Relaxed structures from a DFT study of SiH3N(CH3)2 adsorbed on Si/Ti-terminated Ti5Si3(0001)

They can include metastable forms and reference structures, such as a clean host or a free molecule. Learned potentials proposed many of the starting structures, and made any amorphous part.

A slab (C2H9NSi37Ti54, net moment 2.2 μB), relaxed in rev-vdW-DF2 with the first 48 atoms held:
103
Lattice="12.894 0 0 -6.447 11.1665 0 0 0 25" pbc="T T F"
Si 6.447 0.807 6
Si 2.525 1.458 6
Si 10.369 1.458 6
Ti 0 1.858 6
Ti 4.838 2.793 6
Ti 8.056 2.793 6
Si 0 4.529 6
Si 3.922 5.18 6
Si 8.972 5.18 6
Ti 6.447 5.58 6
Ti -1.609 6.515 6
Ti 1.609 6.515 6
Si 6.447 8.251 6
Si -2.525 8.902 6
Si 2.525 8.902 6
Ti 0 9.303 6
Ti -4.838 10.237 6
Ti 4.838 10.237 6
Ti 4.298 0 7.276
Ti 8.596 0 7.276
Ti -2.149 3.722 7.276
Ti 2.149 3.722 7.276
Ti -4.298 7.444 7.276
Ti 4.298 7.444 7.276
Ti 1.609 0.929 8.552
Ti 11.285 0.929 8.552
Ti 6.447 1.864 8.552
Si 3.922 2.264 8.552
Si 8.972 2.264 8.552
Si 0 2.915 8.552
Ti 4.838 4.651 8.552
Ti 8.056 4.651 8.552
Ti 0 5.586 8.552
Si -2.525 5.987 8.552
Si 2.525 5.987 8.552
Si 6.447 6.637 8.552
Ti -1.609 8.373 8.552
Ti 1.609 8.373 8.552
Ti 6.447 9.308 8.552
Si -3.922 9.709 8.552
Si 3.922 9.709 8.552
Si 0 10.36 8.552
Ti 4.298 0 9.829
Ti 8.596 0 9.829
Ti -2.149 3.722 9.829
Ti 2.149 3.722 9.829
Ti -4.298 7.444 9.829
Ti 4.298 7.444 9.829
Ti -1.569 6.537 11.024
Ti 1.569 6.537 11.024
Ti 0 9.288 11.041
Si 6.447 0.774 11.111
Si 2.55 1.468 11.085
Si 10.342 1.468 11.086
Ti 0 1.82 11.088
Ti 4.861 2.813 11.086
Ti 8.033 2.813 11.085
Si 3.872 5.207 11.123
Si 9.022 5.207 11.123
Ti 6.447 5.551 11.091
Si 6.447 8.228 11.077
Si -2.555 8.921 11.105
Si 2.554 8.92 11.104
Ti -4.866 10.253 11.081
Ti 4.865 10.253 11.082
Si 0 4.495 11.16
Ti 4.276 0.006 12.543
Ti 8.617 0.004 12.543
Ti 2.141 3.675 12.541
Ti 10.754 3.676 12.541
Ti 4.334 7.473 12.527
Ti 8.558 7.472 12.527
Ti 1.642 0.926 13.475
Ti 11.252 0.926 13.475
Ti 6.447 1.869 13.473
Ti 4.84 4.647 13.475
Ti 8.053 4.647 13.474
Si -2.54 5.981 13.52
Si 2.54 5.98 13.52
Ti -1.525 8.324 13.498
Ti 1.523 8.323 13.497
Ti 6.447 9.299 13.466
Si 0 10.374 13.627
Si 3.962 2.279 13.703
Si 8.932 2.279 13.7
Si 0 2.85 13.689
Ti 0 5.576 13.714
Si 6.446 6.594 13.709
Si -3.942 9.716 13.691
Si 3.942 9.717 13.693
H -1.625 8.061 15.328
H 1.622 8.062 15.328
Si -0.001 7.775 15.505
N 0 5.951 15.892
H -2.115 5.884 16.193
H 2.113 5.895 16.198
H -1.236 4.409 16.679
H 1.242 4.411 16.671
C -1.194 5.51 16.658
C 1.194 5.512 16.658
H 0 8.388 16.881
H -1.139 5.885 17.696
H 1.133 5.879 17.698

A slab (C2H9NSi37Ti54, net moment 2.2 μB), relaxed in rev-vdW-DF2 with the first 48 atoms held:
103
Lattice="12.894 0 0 -6.447 11.1665 0 0 0 25" pbc="T T F"
Si 6.447 0.807 6
Si 2.525 1.458 6
Si 10.369 1.458 6
Ti 0 1.858 6
Ti 4.838 2.793 6
Ti 8.056 2.793 6
Si 0 4.529 6
Si 3.922 5.18 6
Si 8.972 5.18 6
Ti 6.447 5.58 6
Ti -1.609 6.515 6
Ti 1.609 6.515 6
Si 6.447 8.251 6
Si -2.525 8.902 6
Si 2.525 8.902 6
Ti 0 9.303 6
Ti -4.838 10.237 6
Ti 4.838 10.237 6
Ti 4.298 0 7.276
Ti 8.596 0 7.276
Ti -2.149 3.722 7.276
Ti 2.149 3.722 7.276
Ti -4.298 7.444 7.276
Ti 4.298 7.444 7.276
Ti 1.609 0.929 8.552
Ti 11.285 0.929 8.552
Ti 6.447 1.864 8.552
Si 3.922 2.264 8.552
Si 8.972 2.264 8.552
Si 0 2.915 8.552
Ti 4.838 4.651 8.552
Ti 8.056 4.651 8.552
Ti 0 5.586 8.552
Si -2.525 5.987 8.552
Si 2.525 5.987 8.552
Si 6.447 6.637 8.552
Ti -1.609 8.373 8.552
Ti 1.609 8.373 8.552
Ti 6.447 9.308 8.552
Si -3.922 9.709 8.552
Si 3.922 9.709 8.552
Si 0 10.36 8.552
Ti 4.298 0 9.829
Ti 8.596 0 9.829
Ti -2.149 3.722 9.829
Ti 2.149 3.722 9.829
Ti -4.298 7.444 9.829
Ti 4.298 7.444 9.829
Ti -1.597 6.523 11.041
Ti 1.57 6.539 11.023
Ti 0.001 9.256 11.025
Si 6.449 0.75 11.123
Si 2.545 1.47 11.077
Si 10.346 1.475 11.086
Ti 0 1.827 11.082
Ti 4.863 2.808 11.091
Ti 8.027 2.803 11.084
Si -0.001 4.495 11.104
Si 3.873 5.21 11.123
Si 9.001 5.197 11.112
Ti 6.44 5.55 11.086
Si 6.451 8.224 11.085
Si -2.556 8.919 11.105
Ti -4.865 10.254 11.081
Ti 4.87 10.257 11.088
Si 2.553 8.918 11.16
Ti 4.256 0.018 12.527
Ti 8.64 0.014 12.541
Ti 2.141 3.677 12.527
Ti 10.753 3.702 12.543
Ti 4.334 7.475 12.541
Ti 8.58 7.461 12.543
Ti 1.618 0.934 13.466
Ti 11.271 0.959 13.475
Ti 6.449 1.871 13.473
Ti 8.052 4.648 13.473
Ti 4.843 4.65 13.474
Ti 0.001 5.686 13.499
Si 2.538 5.977 13.52
Ti -1.523 8.324 13.498
Ti 6.466 9.282 13.475
Si -0.003 10.376 13.522
Si -2.538 5.98 13.628
Si 3.959 2.286 13.707
Si 8.94 2.291 13.698
Si 0.003 2.893 13.694
Si 6.454 6.596 13.702
Ti 1.616 8.377 13.712
Si -3.939 9.722 13.692
Si 3.979 9.741 13.689
H 0.278 5.731 15.33
H -1.346 8.543 15.329
Si -0.288 7.28 15.508
N 1.292 8.191 15.893
H 2.398 6.389 16.194
H 0.282 10.047 16.2
C 2.274 7.377 16.654
H 3.253 7.884 16.659
C 1.079 9.447 16.656
H 2.005 10.043 16.66
H -0.823 6.972 16.882
H 1.933 7.247 17.697
H 0.799 9.214 17.7

A slab (C2H9NSi37Ti54, net moment 3.1 μB), relaxed in rev-vdW-DF2 with the first 48 atoms held:
103
Lattice="12.894 0 0 -6.447 11.1665 0 0 0 25" pbc="T T F"
Si 6.447 0.807 6
Si 2.525 1.458 6
Si 10.369 1.458 6
Ti 0 1.858 6
Ti 4.838 2.793 6
Ti 8.056 2.793 6
Si 0 4.529 6
Si 3.922 5.18 6
Si 8.972 5.18 6
Ti 6.447 5.58 6
Ti -1.609 6.515 6
Ti 1.609 6.515 6
Si 6.447 8.251 6
Si -2.525 8.902 6
Si 2.525 8.902 6
Ti 0 9.303 6
Ti -4.838 10.237 6
Ti 4.838 10.237 6
Ti 4.298 0 7.276
Ti 8.596 0 7.276
Ti -2.149 3.722 7.276
Ti 2.149 3.722 7.276
Ti -4.298 7.444 7.276
Ti 4.298 7.444 7.276
Ti 1.609 0.929 8.552
Ti 11.285 0.929 8.552
Ti 6.447 1.864 8.552
Si 3.922 2.264 8.552
Si 8.972 2.264 8.552
Si 0 2.915 8.552
Ti 4.838 4.651 8.552
Ti 8.056 4.651 8.552
Ti 0 5.586 8.552
Si -2.525 5.987 8.552
Si 2.525 5.987 8.552
Si 6.447 6.637 8.552
Ti -1.609 8.373 8.552
Ti 1.609 8.373 8.552
Ti 6.447 9.308 8.552
Si -3.922 9.709 8.552
Si 3.922 9.709 8.552
Si 0 10.36 8.552
Ti 4.298 0 9.829
Ti 8.596 0 9.829
Ti -2.149 3.722 9.829
Ti 2.149 3.722 9.829
Ti -4.298 7.444 9.829
Ti 4.298 7.444 9.829
Ti 0.001 1.826 11.027
Ti -4.866 10.254 11.031
Ti 4.866 10.253 11.027
Si 6.447 0.777 11.09
Si 2.553 1.474 11.105
Si 10.342 1.474 11.112
Ti 4.866 2.809 11.085
Ti 8.028 2.809 11.084
Si 0 4.481 11.12
Si 3.897 5.194 11.088
Si 8.997 5.195 11.09
Ti 6.447 5.548 11.085
Ti -1.582 6.531 11.083
Ti 1.583 6.53 11.083
Si 6.447 8.219 11.105
Si -2.565 8.925 11.12
Si 2.566 8.926 11.12
Ti 0 9.271 11.083
Ti 4.31 0.025 12.541
Ti 8.582 0.025 12.542
Ti 2.18 3.721 12.54
Ti 10.716 3.721 12.542
Ti 4.314 7.419 12.54
Ti 8.58 7.421 12.541
Ti 1.556 0.898 13.524
Ti 11.342 0.896 13.542
Ti 6.447 1.843 13.476
Ti 4.821 4.661 13.473
Ti 8.074 4.662 13.476
Ti 0 5.594 13.474
Ti -1.604 8.37 13.475
Ti 1.603 8.369 13.474
Ti 6.448 9.37 13.525
Si 0.001 2.932 13.596
Si -3.909 9.701 13.605
Si 3.909 9.7 13.596
Si 3.955 2.283 13.706
Si 8.94 2.283 13.703
Si -2.495 6.005 13.684
Si 2.495 6.004 13.685
Si 6.447 6.601 13.706
Si -0.001 10.325 13.684
H 11.498 0.806 15.374
H 1.426 0.884 15.366
H 6.392 9.492 15.367
Si -6.386 11.133 15.411
N -6.312 11.091 17.149
H 1.16 1.761 17.324
H 5.499 9.29 17.328
C 0.412 1.163 17.865
C 5.647 10.237 17.867
H -0.497 1.786 18
H 4.654 10.715 18.002
H 0.815 0.935 18.866
H 6.046 10.002 18.868
